Calculated properties

Calculations on CdHgPbSe6Zn3 [Cm] with PET-MAD-S 1.6 (machine-learned potential) (remark: doubtful: the cell and its end members may not have kept one structure) yield a mixing energy relative to PbCd2Zn3Se6 and PbHg2Zn3Se6 in the Cm structure of 0.689 meV/atom.

With DFT (PBE), we obtain for Pb6S5Se [C2/m] (remark: doubtful) a hole effective mass mh* harmonically averaged over directions of 0.146 m0.

With DFT (PBEsol), we obtain for ordered In0.5Ga0.5S0.5Te0.5 (100) [Pmn2_1] (8.2-Å-thick slab) an E_vac − E_VBM of 5.41 eV.

With AM05, we obtain for ordered Ga0.2Al0.8P0.8As0.2 [R3m] an electron band mass of 0.33 m0.

Calculations on ordered Cd0.5Hg0.5Te [P-4m2] with RPBE (remark: doubtful: it includes the strain energy of another functional's geometry) yield a mixing energy relative to HgTe and CdTe in the F-43m structure of 3.967 meV/atom.

With PW91, we obtain for the point defect Va_Ir^0 in IrO4Ti [Cmmm] (24-atom simulation cell) a density of electronic states g(E) within roughly 0.4 eV on either side of the Fermi level of 0.494 states/eV per atom.

Calculations on Cu (311) (9.7-Å-thick slab) with PW91 yield a density of electronic states g(E) within roughly 0.2 eV on either side of the Fermi level of 0.318 states/eV per atom.

Calculations on an ultrathin sheet of ClCrI2 with revPBE yield an E_vac − E_CBM of 4.55 eV.

Calculations on MoN2Zr [P-6m2] with SevenNet-0 (machine-learned potential) yield an elastic constant C11 of 239.0 GPa, an elastic constant C12 of 278.8 GPa, an elastic constant C13 of 169.9 GPa, an elastic constant C33 of 551.0 GPa and an elastic constant C44 of 30.56 GPa.

Calculations on Ba2Hf3O9Sr [Cmmm] with hybrid DFT (HSE06) yield a computed band gap of 5.17 eV.

With DFT (r2SCAN), we obtain for the point defect Bi_Si in Si-II (substituted fraction x = 1/32) a density of electronic states g(E) within roughly 0.4 eV on either side of the Fermi level of 0.329 states/eV per atom.

With SevenNet-0 (machine-learned potential), we obtain for ordered Sr2AlTa0.5Nb0.5O6 [I4/mmm] a ΔEf of -3.00 eV/atom.

With DFT (PBEsol), we obtain for O4SiTi (100) [Cmmm] (15.6-Å-thick slab) an E_vac − E_CBM of 6.57 eV.

Calculations on a sheet of BN with PBE+D4 yield a computed band gap of 4.68 eV.

Calculations on Li2MgO4Zr (100) [I-4m2] (6.3-Å-thick slab) with r2SCAN+D3(BJ)-ATM yield a computed minimum direct band gap of 3.437 eV.

With DFT (PBE), we obtain for FeMn [P4/mmm] (remark: doubtful) a ΔEf of 0.16 eV/atom.